Q: What does PBE+U give for K2EuNb2O7 (space group I4/mmm)?
A: The formation energy from the elements is -2.96 eV/atom.

Task: estimate the GGA-PBE result for akimotoite (MgSiO3) (space group R-3) (-2% biaxial strain in the (0001) plane).
Answer: theoretical minimum direct band gap 6.239 eV
As measured, unstrained MgSiO3 (enstatite, Pbca) has a band gap of 8.8 eV (300 K, normal-incidence specular reflectance).

Q: What does GGA-PBE give for Ni5YSb (space group Pnma, no. 62)?
A: The a-axis lattice constant is 7.996 Å, the cell parameter along the b axis is 4.934 Å and the lattice parameter c is 10.13 Å.

Q: What does GGA-PBEsol give for Si2GeN4 (space group P1, no. 1) (uniaxial strain ε = -0.5% along [010])?
A: The a-axis lattice constant is 5.741 Å, the cell parameter along the b axis is 7.859 Å, the lattice parameter c is 7.932 Å, the volumetric mass density is 3.949 g/cm³, the mean nearest-neighbour distance is 1.746 Å and the minimum first-shell coordination distance d_min of N is 1.707 Å.

Task: estimate the PET-MAD-S 1.6 (machine-learned potential) result for TaCo3Li2O8 (space group R-3m, no. 166).
Answer: mean atomic volume 9.6 Å^3/atom

Task: estimate the GGA-PBEsol result for ordered Sn0.5Ge0.5O2 (space group P2/c, no. 13) (+2% biaxial strain parallel to (001)).
Answer: theoretical energy band gap 0.89 eV

Q: What does GGA-PBEsol give for vanadium disulfide (space group Pa-3, no. 205)?
A: The formation energy from the elements is -0.69 eV/atom.

Task: estimate the PET-OMat-S (machine-learned potential) result for BiCsO3 (space group Pm-3m, no. 221) (uniaxial strain ε = -0.8% along [001]).
Answer: mean atomic volume 17.2 Å^3/atom

Q: What does GGA-PBE give for ordered AlP0.25As0.5Sb0.25 (space group Pmm2, no. 25) (uniaxial strain ε = +1.6% along [100])?
A: The strain energy per atom is 1.876 meV per atom and the uniaxial stress (tension positive) is 1.550 GPa.

Q: What does GGA-PBE give for ZrCdY2O6 (space group P2_1/c, no. 14) (uniaxial strain ε = -3% along [100])?
A: The strain energy per atom is 1.609 meV per atom and the uniaxial stress (tension positive) is -1.018 GPa.

Task: estimate the PET-OMat-S (machine-learned potential) result for ordered GeS0.4Se0.6 (space group R-3m, no. 166).
Answer: bulk modulus B 56 GPa

Q: What does PBE+D3(BJ) give for chalcopyrite CuGaSe2 (space group I-42d) (+0.5% uniaxial strain along [001])?
A: The theoretical minimum direct band gap is 0.169 eV.
Experimentally, unstrained CuGaSe2 (I-42d) has a band gap of 1.6 eV.